DFT results

formula & symmetry & case & method & remark & result \\
\hline
WNbSe3Te & P3m1 & - & vdW-DF & - & density of states N(E) averaged over approximately E_F ± 0.2 eV 0.526 states/eV per atom \\
ZrTiO4 & Pmn21 & +3% uniaxial strain along [100], other dimensions held & DFT (PBE) & - & energy difference ΔE with respect to the unstrained lattice 10.42 meV atom⁻¹; uniaxial normal stress (compression negative) 5.732 GPa \\
Sn2GeSi & R3m & (0001) biaxial strain, ε = +3.6% & DFT (PBE) & - & relative change in the (0001) interplanar spacing -1.698 % \\
zirconium titanium silicide ZrTi3Si4 & P2_1/m & under uniaxial strain of +0.75% in the [010] direction & PET-MAD-S 1.6 (machine-learned potential) & - & volume per atom 16 Å³ per atom \\
tin germanide Sn3Ge & P-4m2 & - & GFN1-xTB (tight binding) & - & lowest ω_opt(Γ) (< 0 if imaginary) 19.35 cm⁻¹ \\
AlIn4SbAs6 & C222 & - & PET-OMAD-S (machine-learned potential) & without LO-TO splitting & highest-frequency Γ mode without LO–TO splitting 315 cm⁻¹ \\
Mn-Fe-Ga-Bi compound Mn3Fe3GaBi & P-6m2 & under uniaxial strain of -3% in the [0001] direction & DFT (PBEsol) & - & density of states N(E) averaged over approximately E_F ± 0.2 eV 0.791 states/eV per atom; spin polarization near the Fermi level 20.79 %; maximum spin magnetic moment on a single atom 1.999 μB \\
hafnium tantalum silicide HfTa3Si4 & Pm & - & LAK & doubtful: it includes the strain energy of another functional's geometry & formation energy from the elements -0.5 eV per atom \\
Fe-Co-Pd compound Fe4Co3Pd & P4/mmm & ordered, space group P4/mmm, 33% unlike pairs & MACE-MPA-0 (machine-learned potential) & - & volume per atom 12 Å³ per atom \\
Cu4Br3Cl & Pm-3m & - & PET-MAD-S 1.6 (machine-learned potential) & - & longitudinal sound speed in the polycrystalline material 3.659 km/s; S-wave velocity of the polycrystalline material 1.305 km/s; θ_D from elastic constants 167.3 K \\
In8N7As & Cm & (100) biaxial strain, ε = -1% & DFT (PBE) & - & longest center-to-vertex distance in the As coordination polyhedron 2.582 Å; relative change in the (100) interplanar spacing 0.721 % \\
CrNiSe2 & P-3m1 & at 5 GPa & DFT (r2SCAN) & - & volume per atom 16 Å³ per atom \\
hafnium tantalum molybdenum carbide HfTaMoC3 & C2/c & under uniaxial strain of -1% in the [010] direction & DFT (PBE) & - & longest center-to-vertex distance in the C coordination polyhedron 2.276 Å; mean transverse normal strain 0.243 % \\
vanadium tungsten molybdenum telluride V2WMoTe8 & P3m1 & (0001) biaxial strain, ε = +0.5% & DFT (PBE) & - & density of states N(E) averaged over approximately E_F ± 0.4 eV 0.290 states/eV per atom; spin polarization near the Fermi level -14.16 %; maximum spin magnetic moment on a single atom 1.246 μB \\
CsCl-type PdMg & Pm-3m & - & DFT (LDA) & without LO-TO splitting & highest-frequency Γ mode without LO–TO splitting 255 cm⁻¹ \\
Ge4Si & I-4m2 & - & DFT (r2SCAN) & without LO-TO splitting & highest-frequency Γ mode without LO–TO splitting 404 cm⁻¹ \\